First-principles data

At the SevenNet-0 (machine-learned potential) level, ordered LaCN2Br0.5Cl0.5 (space group P-1) (2 + 2 superlattice) shows a formation energy from the elements of -1.3 eV per atom.
At the GGA-PBEsol level, AgAuIn2 (space group P21/c) (2 + 2 superlattice) shows a formation energy from the elements of -0.1 eV per atom.
According to GGA-PBEsol, FePdNi2 (space group P4/mmm) has a formation energy from the elements of 0.0 eV per atom.
At the PET-OMat-S (machine-learned potential) level, Ag2Sb2TeSe (space group Pmc21) (1 + 1 superlattice) shows a formation energy from the elements of -0.1 eV per atom.
According to PET-OMat-S (machine-learned potential), AlZr3C (space group Pm-3m) has a formation energy from the elements of -0.6 eV per atom.
At the vdW-DF-C09 level, SnRhS (space group P2_1/c) (remark: doubtful: it includes the strain energy of another functional's geometry) shows a formation energy from the elements of -0.7 eV per atom.
At the r²SCAN level, Tl6Zr (space group Fm-3m) shows a formation energy from the elements of 0.1 eV per atom.
At the HSE level, YLuGe2 (space group Pbcm) (2 + 2 superlattice) shows a formation energy from the elements of -0.9 eV per atom.